DFT results

Calculations on cubic niobium nitride (100) on top of cubic zinc selenide (110) with r²SCAN+rVV10 (remark: this method failed a lab check: work of separation) yield a W_sep of 0.819 J m⁻².

With r²SCAN+rVV10, we obtain for cubic chromium(100) on top of cubic zinc telluride (100), coincidence cell 2 (remark: this method failed a lab check: work of separation) a W_sep of 1.38 J m⁻².

With r²SCAN+rVV10, we obtain for orthorhombic scandium monosilicide (010) on top of orthorhombic barium titanate (010) (remark: this method failed a lab check: work of separation) a W_sep of 1.50 J m⁻².

Calculations on Ta2TiY2PbO12 (P-1) with r2SCAN yield a calculated smallest valence-to-conduction band separation at the same k-point of 2.67 eV.

Calculations on tetragonal Ba2Nb5O9(001) on top of cubic indium arsenide (100), coincidence cell 2 with r²SCAN+rVV10 (remark: this method failed a lab check: work of separation) yield a W_sep of 1.12 J m⁻².

Calculations on Fm-3m LiCl(100) on Pnma SrSnO3(010) with r²SCAN+rVV10 with HSE06 band edges yield a valence band lineup (LiCl measured from SrSnO3) of -0.420 eV and a conduction band lineup (LiCl measured from SrSnO3) of 3.90 eV.

With r2SCAN, we obtain for potassium yttrium carbide (KYC3) (Pmmn) a K_0 of 50 GPa.

Calculations on hexagonal molybdenum diselenide (0001) with a rhombohedral potassium bismuth sulfide (10-14) overlayer with r²SCAN+rVV10 with HSE06 band edges yield a valence band lineup (KBiS2 measured from MoSe2) of 0.0589 eV and a conduction band lineup (KBiS2 measured from MoSe2) of 0.350 eV.

Calculations on Fm-3m LiCl(100) on Pm-3m Ca3BiN(110), fit 2 with r²SCAN+rVV10 with HSE06 band edges yield a valence band lineup (LiCl measured from Ca3BiN) of -5.39 eV and a conduction band lineup (LiCl measured from Ca3BiN) of 1.79 eV.

Calculations on the (211) intermetallic ErTaIr6 surface (P4/mmm) with r2SCAN yield an electron work function of 4.35 eV.

With r²SCAN+rVV10 with HSE06 band edges, we obtain for F-43m ZnSe(110) on P42/mnm ZnF2(100) a valence band lineup (ZnSe measured from ZnF2) of 4.03 eV and a conduction band lineup (ZnSe measured from ZnF2) of 0.218 eV.

Calculations on cubic titanium nitride (100) on top of monoclinic Ga4GeO8(20-1) with r²SCAN+rVV10 yield a d_min (film–substrate) of 2.11 Å and an interface dipole potential of -2.57 eV.

With r²SCAN+rVV10, we obtain for tetragonal zinc fluoride (100) on top of cubic gallium arsenide (110) a W_sep of 0.889 J m⁻², a d_min (film–substrate) of 1.91 Å and an interface dipole potential of 0.173 eV.

Calculations on 1L-GaTe/chromium(110) with r²SCAN+rVV10 with HSE06 band edges (remark: this method failed a lab check: a barrier's change between two contacts, against spectra) yield an n-type SBH of 0.636 eV and a p-type SBH of 1.49 eV.

Calculations on a film of hexagonal V2GaC(0001) on orthorhombic magnesium silicon nitride (010) with r²SCAN+rVV10 with HSE06 band edges (remark: this method failed a lab check: a barrier's change between two metals on one substrate) yield an n-type SBH of 2.47 eV and a p-type SBH of 3.12 eV.

Calculations on a (001) slab of hafnium phosphide (Hf3P) (I-4) with r2SCAN yield an E_surf of 2.10 J m⁻².

With r²SCAN+rVV10, we obtain for cubic magnesium oxide (100) on top of cubic zirconium oxysulfide (100) a W_sep of 1.49 J m⁻², a d_min (film–substrate) of 2.07 Å and an interface dipole potential of -0.750 eV.

Calculations on F-43m CdTe(110) on Fm-3m Mg2Sn(110) with r²SCAN+rVV10 with HSE06 band edges yield a valence band lineup (CdTe measured from Mg2Sn) of -1.42 eV and a conduction band lineup (CdTe measured from Mg2Sn) of -0.173 eV.

With r2SCAN, we obtain for zirconium rhenium aluminum silicide (Zr6Re6AlSi5) (P-6) a heat of formation of -0.76 eV atom⁻¹.

With r²SCAN+rVV10, we obtain for cubic barium zirconate (100) on top of tetragonal thorium oxytelluride (001) a W_sep of 0.468 J m⁻², a d_min (film–substrate) of 3.25 Å and an interface dipole potential of 0.343 eV.

Calculations on hexagonal molybdenum ditelluride (0001) with a cubic calcium fluoride (111) overlayer with r²SCAN+rVV10 with HSE06 band edges yield a valence band lineup (CaF2 measured from MoTe2) of -4.12 eV and a conduction band lineup (CaF2 measured from MoTe2) of 4.16 eV.

With r²SCAN+rVV10 with HSE06 band edges, we obtain for tetragonal CuBSe2(101) with a tetragonal bismuth oxychloride (001) overlayer a valence band lineup (BiOCl measured from CuBSe2) of -3.45 eV and a conduction band lineup (BiOCl measured from CuBSe2) of -2.43 eV.

Calculations on cubic sodium chloride (100) on top of orthorhombic magnesium heptaboride (010) with r²SCAN+rVV10 yield a W_sep of 0.450 J m⁻², a d_min (film–substrate) of 2.36 Å and an interface dipole potential of -0.801 eV.

Calculations on MgMoN2 (P63/mmc) with HSE06 yield a calculated electronic band gap of 1.25 eV.

With r2SCAN, we obtain for Ca4PtPb3 (P4/mmm) a K_0 of 45 GPa.

With r²SCAN+rVV10 with HSE06 band edges, we obtain for a film of tetragonal TaMoN(001) on hexagonal boron nitride (0001) (remark: this method failed a lab check: a barrier's change between two metals on one substrate) an n-type SBH of 1.07 eV and a p-type SBH of 4.45 eV.

With r²SCAN+rVV10, we obtain for cubic sodium chloride (110) on top of orthorhombic calcium orthostannate (101) a W_sep of 0.591 J m⁻², a d_min (film–substrate) of 2.22 Å and an interface dipole potential of 0.213 eV.

Calculations on Pm-3m SrTiO3(100) on Pnnm FeP2(101) with r²SCAN+rVV10 with HSE06 band edges yield a valence band lineup (SrTiO3 measured from FeP2) of -2.01 eV and a conduction band lineup (SrTiO3 measured from FeP2) of -0.293 eV.

With r²SCAN+rVV10 with HSE06 band edges, we obtain for a film of tetragonal indium(101) on tetragonal copper indium diselenide (101) (remark: this method failed a lab check: a barrier's change between two metals on one substrate) an n-type SBH of -0.0227 eV and a p-type SBH of 0.764 eV. In the lab, In on CuInSe2 (chalcopyrite) shows a Schottky barrier for holes of 0.62 eV (effective barrier height, I/V).

Calculations on Fm-3m MgO(100) on P42/mnm FeGa3(001), fit 3 with r²SCAN+rVV10 with HSE06 band edges yield a valence band lineup (MgO measured from FeGa3) of -3.39 eV and a conduction band lineup (MgO measured from FeGa3) of 2.38 eV.

With r²SCAN+rVV10, we obtain for P63mc GaN(0001)A on P63/mmc MoSe2(0001) a W_sep of 0.629 J m⁻², a d_min (film–substrate) of 2.77 Å and an interface dipole potential of 0.228 eV.

Calculations on a film of hexagonal cobalt(10-11) on monoclinic magnesium tungstate (010) with r²SCAN+rVV10 with HSE06 band edges (remark: this method failed a lab check: a barrier's change between two metals on one substrate) yield an n-type SBH of 0.499 eV and a p-type SBH of 4.31 eV.